First-principles data

bare Cu(111), reaction Hf(MeCp)2Me2 → Hf(MeCp)2Me* + Me* (Hf(MeCp)2Me2 = dimethylbis(methylcyclopentadienyl)hafnium), 1.48 nm² cell, gas at 10 Pa
functional: transition-state theory on rev-vdW-DF2//r2SCAN+rVV10
remark: this method missed its lab check on sticking probabilities; the product can fall back, so it assumes a further step that takes 1 s
log10 of the net rate per site in s⁻¹, ignoring competing reactions (150 °C): -6.8
log10 of the net rate per site in s⁻¹, ignoring competing reactions (250 °C): -8.2
log10 of the net rate per site in s⁻¹, ignoring competing reactions (350 °C): -9.1
log10 of the net rate per site in s⁻¹, ignoring competing reactions (450 °C): -9.8

a-Si3N4 surface bearing 4.3 NH2 groups and 4.3 NH groups per nm², reaction [C2H4S2]H* + Ru(EtCp)2 → [C2H4S2]Ru(EtCp)* + EtCpH (Ru(EtCp)2 = bis(ethylcyclopentadienyl)ruthenium) at a full inhibitor layer of 1,2-ethanedithiol (bound by ethanedithiol + NH2* → C2H5S2* + NH3; 3.4 per nm²), less one molecule per cell,, 1.16 nm² surface unit cell, gas-phase pressure of 10 Pa
functional: transition-state theory on optB88-vdW//r2SCAN+rVV10
remark: not checked against measurements; a lower path may exist; its edge-sharing tetrahedra may be unusually reactive; one patch of a glass that a learned potential made; the product can fall back, so it assumes a further step that takes 1 s; the reference layer relaxed to a lower form; the slab has a lower form; with estimated vibrations
log10 of the net rate per site in s⁻¹, ignoring competing reactions (150 °C): -8.2
log10 of the net rate per site in s⁻¹, ignoring competing reactions (250 °C): -9.4
log10 of the net rate per site in s⁻¹, ignoring competing reactions (350 °C): -8.1